First-principles data

When YSn2O3Cl (space group P4/nmm) (ion: O, by: vacancy, directions: 1) is calculated with r2SCAN (on a learned potential's structures, which DFT didn't relax again where its forces were small, with any size correction from that potential's own relaxations), the migration barrier for O by vacancies along the easiest path is 0.28 eV.
When anatase (TiO2) (ion: O, by: vacancy, directions: 1) is calculated with r2SCAN+rVV10 (on a learned potential's structures, which DFT didn't relax again where its forces were small, with any size correction from that potential's own relaxations), the migration barrier for O by vacancies along the easiest path is 0.06 eV.
We ran r2SCAN+U (on a learned potential's structures, which DFT didn't relax again where its forces were small, with any size correction from that potential's own relaxations) on Cu17Mg7O24 (space group Pmm2) and found that its migration barrier for O by vacancies along the easiest path is 1.72 eV.
When GdAlTiO5 (space group P-1) is calculated with r2SCAN+U (on a learned potential's structures, which DFT didn't relax again where its forces were small, with any size correction from that potential's own relaxations) (remark: here with no correction for the supercell's size), the migration barrier for O by vacancies along the easiest path is 1.62 eV.
When Sn5O6 (space group P21/c) (ion: O, by: vacancy, directions: 1) is calculated with r2SCAN+rVV10 (on a learned potential's structures, which DFT didn't relax again where its forces were small, with any size correction from that potential's own relaxations), the migration barrier for O by vacancies along the easiest path is 0.75 eV.
We ran r2SCAN (on a learned potential's structures, which DFT didn't relax again where its forces were small, with any size correction from that potential's own relaxations) on Ag3SbO4 (space group P4122) and found that its migration barrier for O by vacancies along the easiest path is 0.49 eV.